Calculated properties

Crystal  Space group  System  Theory  Highest zone-centre vibration of the computed cell [cm⁻¹]
MgMnPt2  Pmmm  at 1.5 GPa  SevenNet-0 (machine-learned potential)  276.0